First-principles data

r2SCAN+rVV10//rev-vdW-DF2 gives Ni(EtCp)2 adsorbed on Al/Ni-terminated NiAl(110) precovered with 1.8 CH3CH(CH2)CH3 per nm² (surface cell area 1.64 nm²) (remark: the same calculation in rev-vdW-DF2 missed its lab check on clean surfaces) an energy of adsorption (negative = exothermic) of -0.72 eV.

rev-vdW-DF2 gives N2H4 on CH2CHCHCH2-precovered Ru(0001) (2.0 CH2CHCHCH2/nm²) (surface cell area 1.02 nm²) (remark: this method missed its lab check on clean surfaces) an energy of adsorption (negative = exothermic) of -1.20 eV and a change in adsorption energy relative to the clean surface (positive = weaker binding) of 0.53 eV.

rev-vdW-DF2 predicts that HI on CO-precovered Ir(111) (7.8 CO/nm²) (surface cell area 1.03 nm²) (remark: this method missed its lab check on clean surfaces; the layer rearranges into a higher form than its reference, and a lower one may exist; an adsorbed state may be short-lived) has an energy of adsorption (negative = exothermic) of -0.34 eV and a change in adsorption energy relative to the clean surface (positive = weaker binding) of 0.37 eV.

rev-vdW-DF2 gives N(CH3)2-precovered (3.6 nm⁻²), Al-terminated Al3Ta(110) with adsorbed CH3 (surface cell area 1.4 nm²) (remark: this method missed its lab check on clean surfaces) an energy of adsorption (negative = exothermic) of -2.01 eV and a change in adsorption energy relative to the clean surface (positive = weaker binding) of 0.12 eV.

HSE06-D3//r2SCAN+rVV10 predicts that InMe3 adsorbed on hydroxylated monoclinic ZrO2(001), with 7.5 bridging OH per nm² (adsorbed without dissociation, 0.93/nm²) (remark: not checked against measurements) has an adsorption energy, defined as E(adsorbate/surface) − E(surface) − E(free adsorbate) of -1.26 eV.

HSE06-D3//r2SCAN+rVV10 gives hexafluorobutadiene adsorbed on bare β-Si3N4(0001) (adsorbed without dissociation, 0.67/nm²) (remark: not checked against measurements; the surface is metastable, as it has a lower form; at best metastable, as a reacted form is lower in r2SCAN+rVV10) an adsorption energy, defined as E(adsorbate/surface) − E(surface) − E(free adsorbate) of -2.98 eV.

r2SCAN+rVV10//rev-vdW-DF2 gives MoCp(CO)2(NO) adsorbed on Mo(110) precovered with 4.6 NH per nm² (surface cell area 1.75 nm²) (remark: the same calculation in rev-vdW-DF2 missed its lab check on clean surfaces; an adsorbed state may be short-lived) an energy of adsorption (negative = exothermic) of -6.02 eV.

RPBE//rev-vdW-DF2 predicts that CH3 on aluminum-terminated γ-TiAl(110) with a pre-existing bromine coverage of 7.3 atoms per nm² (surface cell area 1.37 nm²) (remark: the same calculation in rev-vdW-DF2 missed its lab check on clean surfaces; the surface itself rearranges; an adsorbed state may be short-lived; the layer has a lower arrangement that the search missed; may include a further rebuilding of the surface) has an energy of adsorption (negative = exothermic) of -1.68 eV.

optB88-vdW//rev-vdW-DF2 predicts that CH3 adsorbed on Si-terminated NiSi2(111) precovered with 1.7 PF3 per nm² (1.15 nm² cell) (remark: the same calculation in rev-vdW-DF2 missed its lab check on clean surfaces; an adsorbed state may be short-lived) has an energy of adsorption (negative = exothermic) of -2.75 eV and a change in adsorption energy relative to the clean surface (positive = weaker binding) of -0.07 eV.

RPBE-D3//r2SCAN+rVV10 gives iPrOH adsorbed on fluorinated monoclinic HfO2(001), with 7.6 bridging F per nm² (coverage 0.95 per nm², intact) (remark: not checked against measurements; one of several forms of this termination; the surface is metastable, as it has a lower form) an adsorption energy, defined as E(adsorbate/surface) − E(surface) − E(free adsorbate) of -1.33 eV.

RPBE//rev-vdW-DF2 predicts that HCl adsorbate on RhSi(011) in the MnP structure type (axis setting b < a < c), Si-terminated and precovered with 8.8 Cl atoms per nm² (surface cell area 1.58 nm²) (remark: the same calculation in rev-vdW-DF2 missed its lab check on clean surfaces) has an energy of adsorption (negative = exothermic) of 0.65 eV.

rev-vdW-DF2 gives surface-bound AlH2(MeNC(Me)NMe) on Co(0001) (Me-amd: N,N'-dimethylacetamidinate) (remark: this method missed its lab check) an energy of adsorption (negative = exothermic) of -2.32 eV and a formation energy w.r.t. Al(s) + CH4(g) + NH3(g) + H2(g) of 1.78 eV.

rev-vdW-DF2 gives Al(N(CH3)2)3 adsorbed on Al-terminated RuAl(100) precovered with 1.9 (EtCp) per nm² (1.61 nm² cell) (remark: this method missed its lab check on clean surfaces; the layer rearranges into a higher form than its reference, and a lower one may exist; the layer has a lower arrangement that the search missed; the search may have missed a lower arrangement of the layer) an energy of adsorption (negative = exothermic) of -2.21 eV and a change in adsorption energy relative to the clean surface (positive = weaker binding) of 0.75 eV.

RPBE//rev-vdW-DF2 predicts that AlH3(N(CH3)3) adsorbed on Al/Rh-terminated RhAl(110) precovered with 3.0 PF3 per nm² (surface cell area 1.01 nm²) (remark: the same calculation in rev-vdW-DF2 missed its lab check on clean surfaces) has an energy of adsorption (negative = exothermic) of -1.72 eV.

RPBE-D3//r2SCAN+rVV10 gives CoCp2 adsorbed on bare β-Ga2O3(010) (adsorbed without dissociation, 0.73/nm²) (remark: not checked against measurements; the surface is metastable, as it has a lower form; at best metastable, as a reacted form is lower in r2SCAN+rVV10) an adsorption energy, defined as E(adsorbate/surface) − E(surface) − E(free adsorbate) of -1.32 eV.

RPBE//rev-vdW-DF2 gives AlCl3 adsorbed on the Cp-precovered, Al/Sc-terminated Al3Sc(111) surface (3.0 Cp/nm²) (surface cell area 2.03 nm²) (remark: the same calculation in rev-vdW-DF2 missed its lab check on clean surfaces; the surface itself rearranges; may include a further rebuilding of the surface) an energy of adsorption (negative = exothermic) of -0.13 eV.

optB88-vdW//rev-vdW-DF2 gives Al(C2H5)3/Al-terminated θ-CuAl2(001) with 2.2 hfac nm⁻² preadsorbed (1.83 nm² cell, hfac: hexafluoroacetylacetonate) (remark: the same calculation in rev-vdW-DF2 missed its lab check on clean surfaces; the layer rearranges into a lower form than its reference; the search may have missed a lower arrangement of the layer) an energy of adsorption (negative = exothermic) of -0.98 eV.

rev-vdW-DF2//r2SCAN+rVV10 gives SiH3(NMe2) adsorbed on α-cristobalite SiO2(101) with 4.9 Cl per nm² (adsorbed without dissociation, 0.61/nm²) (remark: not checked against measurements) an adsorption energy, defined as E(adsorbate/surface) − E(surface) − E(free adsorbate) of -0.32 eV.

r2SCAN+rVV10//rev-vdW-DF2 gives SiH2I2 adsorbed on Co/Si-terminated CoSi(100) precovered with 1.3 iPr-amd per nm² (1.56 nm² cell, iPr-amd: N,N'-diisopropylacetamidinate) (remark: the same calculation in rev-vdW-DF2 missed its lab check on clean surfaces; the slab's lower magnetic state isn't used) an energy of adsorption (negative = exothermic) of -2.39 eV.

RPBE//rev-vdW-DF2 gives SiH2I2 adsorbed on (111)-oriented, Ni/Si-terminated NiSi after predeposition of 7.8 Ni atoms per nm² (surface cell area 1.16 nm²) (remark: the same calculation in rev-vdW-DF2 missed its lab check on clean surfaces; the surface itself rearranges; an adsorbate has partly split; an adsorbed state may be short-lived; it may split as it lands) an energy of adsorption (negative = exothermic) of -2.44 eV.

r2SCAN+rVV10//rev-vdW-DF2 gives SiHCl3 adsorbate on the Si-terminated (011) surface of PtSi (axis setting b < a < c) precovered with 15.8 Si atoms per nm² (surface cell area 1.58 nm²) (remark: the same calculation in rev-vdW-DF2 missed its lab check on clean surfaces; the search may have missed a lower arrangement of the layer) an energy of adsorption (negative = exothermic) of -0.44 eV and a change in adsorption energy relative to the clean surface (positive = weaker binding) of -0.02 eV.

r2SCAN+rVV10 predicts that ZrCp(NMe2)3 adsorbed on a free monolayer of MoS2, with one top S in 16 missing (adsorbed without dissociation, 0.72/nm²) (remark: not checked against measurements; the gap nearly closes, so it's sensitive to the cell and method) has an adsorption energy, defined as E(adsorbate/surface) − E(surface) − E(free adsorbate) of -0.87 eV.

rev-vdW-DF2//r2SCAN+rVV10 predicts that WF6 on hydroxylated SrO-terminated tetragonal SrTiO3(001) with 3.3 μ2-OH (Sr–OH–Sr) and 3.3 lattice OH per nm² (adsorbed without dissociation, 0.83/nm²) (remark: not checked against measurements; the real surface's reconstruction is left out; the surface is metastable, as it has a lower form; a bond of the surface opens) has an adsorption energy, defined as E(adsorbate/surface) − E(surface) − E(free adsorbate) of -2.96 eV.

RPBE//rev-vdW-DF2 gives atomic Br adsorbed on Si-terminated TaSi2(10-12) precovered with 7.9 Br per nm² (surface cell area 1.53 nm²) (remark: the same calculation in rev-vdW-DF2 missed its lab check on clean surfaces; the surface itself rearranges; the layer rearranges into a higher form than its reference, and a lower one may exist; an adsorbed state may be short-lived; the layer has a lower arrangement that the search missed; may include a further rebuilding of the surface) an energy of adsorption (negative = exothermic) of -0.75 eV and a change in adsorption energy relative to the clean surface (positive = weaker binding) of 1.88 eV.

RPBE//rev-vdW-DF2 predicts that CH3OH adsorbed on Rh(111) precovered with 1.3 acac per nm² (1.57 nm² cell, acac: acetylacetonate) (remark: the same calculation in rev-vdW-DF2 missed its lab check on clean surfaces) has an energy of adsorption (negative = exothermic) of -0.07 eV.

RPBE//rev-vdW-DF2 gives adsorbed CH2CHCCH on Si/Ti-terminated Ti5Si3(0001) (remark: the same calculation in rev-vdW-DF2 missed its lab check; the program warned about an electronic state) an energy of adsorption (negative = exothermic) of -3.41 eV and a formation energy w.r.t. CH4(g) + H2(g) of 3.71 eV.

HSE06-D3//r2SCAN+rVV10 predicts that acetic acid adsorbed on bare diamond(100), with symmetric dimers (2×1) (coverage 0.99 per nm², intact) (remark: the same calculation in r2SCAN+rVV10 missed its lab check; at best metastable, as a reacted form is lower in r2SCAN+rVV10) has an adsorption energy, defined as E(adsorbate/surface) − E(surface) − E(free adsorbate) of -2.12 eV.

r2SCAN+rVV10//rev-vdW-DF2 gives HCl on H-precovered (11.5 nm⁻²) Ni-terminated δ-Ni2Si(100), b<a<c (surface cell area 1.05 nm²) (remark: the same calculation in rev-vdW-DF2 missed its lab check on clean surfaces; an adsorbed state may be short-lived) an energy of adsorption (negative = exothermic) of -0.38 eV and a change in adsorption energy relative to the clean surface (positive = weaker binding) of 0.22 eV.

HSE06-D3//r2SCAN+rVV10 predicts that CO on an AlN(10-10) slab terminated by one NH2 per top Al atom and one H per top N atom (adsorbed without dissociation, 1.08/nm²) (remark: not checked against measurements) has an adsorption energy, defined as E(adsorbate/surface) − E(surface) − E(free adsorbate) of -0.19 eV.

RPBE//rev-vdW-DF2 predicts that Pt(111) with adsorbed CH3CHCH2 (remark: the same calculation in rev-vdW-DF2 missed its lab check) has an energy of adsorption (negative = exothermic) of -0.51 eV and a formation energy w.r.t. CH4(g) + H2(g) of 2.53 eV.

rev-vdW-DF2//r2SCAN+rVV10 gives Hf(NEtMe)4 adsorbed on bare hexagonal La2O3(0001) (adsorbed without dissociation, 0.83/nm²) (remark: not checked against measurements) an adsorption energy, defined as E(adsorbate/surface) − E(surface) − E(free adsorbate) of -2.15 eV.

r2SCAN+rVV10//rev-vdW-DF2 gives I-precovered (5.9 atoms/nm²), Si-terminated C54-TiSi2(111) with adsorbed TiBr4 (surface cell area 1.36 nm²) (remark: the same calculation in rev-vdW-DF2 missed its lab check on clean surfaces; the layer has a lower arrangement that the search missed) an energy of adsorption (negative = exothermic) of -0.50 eV.